With SevenNet-l3i5 (machine-learned potential), we obtain for Pd3Ni5 (space group Cmmm) a compression modulus of 178 GPa. With DFT-LDA, we obtain for AlAuS₂ (space group P4₂/m) (remark: doubtful: it relaxed to a cell whose proportions differ from the given one's by over 8%) a compression modulus of 27 GPa. Calculations on Au₃Mn₅ (space group P4/mmm) with GGA-PBEsol (remark: not the ground state) yield a compression modulus of 139 GPa. With PET-OMat-S (machine-learned potential), we obtain for AsAu₃KNa₂P (space group P1) a compression modulus of 28 GPa. Calculations on FK₃Te (space group Pm3̄m) with GGA-PBEsol yield a compression modulus of 23 GPa. With GGA-PBEsol, we obtain for AgAlCuTi (space group F4̄3m) (constrained to the ScAgCuAl lattice) a compression modulus of 95 GPa. With r²SCAN, we obtain for Co₇W (space group Fm3̄m) a compression modulus of 238 GPa. Calculations on LaMn₂NSn₂ (space group Cmmm) with PET-OMat-S (machine-learned potential) yield a compression modulus of 78 GPa. Calculations on Al₃GaLa₄ (space group C2/m) with HSE yield a compression modulus of 55 GPa. With MACE-MPA-0 (machine-learned potential), we obtain for As₃InTi₄ (space group P6₃/mmc) a compression modulus of 98 GPa. Calculations on AgNi₂Sb (space group P4/mmm) with HSE yield a compression modulus of 140 GPa. Calculations on AsCu₂Ga₄PSe₄ (space group C222) with PET-OMAD-S (machine-learned potential) yield a compression modulus of 69 GPa. Calculations on Ta₄V₅ (space group I4/mmm) (constrained to the Ta₄Nb₅ lattice) with PET-OMAD-S (machine-learned potential) yield a compression modulus of 108 GPa. With EAM (force field), we obtain for Co₂Fe₇ (space group P3̄m1) a compression modulus of 180 GPa. With MACE-MPA-0 (machine-learned potential), we obtain for Ni7Mg (space group Fm-3m) a compression modulus of 161 GPa. With PET-MAD-S 1.6 (machine-learned potential), we obtain for C₂W₂Zr (space group Immm) a compression modulus of 235 GPa. With GGA-PBEsol, we obtain for Ag₂MgSeSiTe₃ (space group Cm) a compression modulus of 48 GPa. With GGA-PBEsol, we obtain for La2Ir4GaGe3 (space group P-4m2) a compression modulus of 163 GPa. Calculations on MgIn2SiO6 (space group R-3) with GGA-PBEsol yield a compression modulus of 153 GPa. Calculations on GaSe₄Zr₂ (space group P2/m) with MACE-MPA-0 (machine-learned potential) yield a compression modulus of 21 GPa. With GGA-PBEsol, we obtain for Li9NO3 (space group Pm-3m) a compression modulus of 74 GPa. With r²SCAN, we obtain for BrLaNiO₆ (space group P312) (remark: not the ground state) a compression modulus of 140 GPa. Calculations on AlRuTi (space group Pmma) with r²SCAN yield a compression modulus of 152 GPa. With MACE-MPA-0 (machine-learned potential), we obtain for HfZr2TiN4 (space group Fmmm) a compression modulus of 263 GPa.